First-principles data

DFT (PBEsol) gives ordered Ge₁.₅Si₁.₅N₄ (Cc) a heat of formation of -0.68 eV/atom.

r²SCAN+D3(BJ)-ATM+SOC predicts that Sc6Ge2PTe3 (C2/m) has a heat of formation of -1.36 eV/atom.

DFT (PBEsol) gives Ga₃NPSb (Cm) a heat of formation of -0.15 eV/atom.

MS0 gives Al₂Ga₃Sb₃Se₃ (Pmm2) (remark: doubtful: it includes the strain energy of another functional's geometry) a heat of formation of -0.38 eV/atom.

HSE06 hybrid DFT gives FeCo₃Ga₄ (P4/mmm) (remark: doubtful) a heat of formation of -0.14 eV/atom.

DFT (PBEsol) predicts that ordered In₀.₆Al₀.₄P (C2/m) has a heat of formation of -0.15 eV/atom.

r2SCAN meta-GGA gives Cu₂HfSe₂S (P2₁/m) a heat of formation of -0.92 eV/atom.

PET-OMat-S (machine-learned potential) gives Fe₃NiB₂ (Fmm2) a heat of formation of -0.27 eV/atom.